Calculated properties

compound, space group, case, functional, remark, V/N [Å3/atom]
MgMnSe₂, No. 123, under 5 GPa, DFT (LDA), not the ground state, 17.2
In₃Ga₃PAs₅, No. 146, uniaxial strain ∥ [0001]: -1%, DFT (r2SCAN), -, 25.0
HfTiN2O, I4mm, -, B3PW91, -, 15.6
ordered SnS₀.₄Se₀.₄Te₀.₂, No. 160, -, hybrid DFT (HSE06), -, 27.4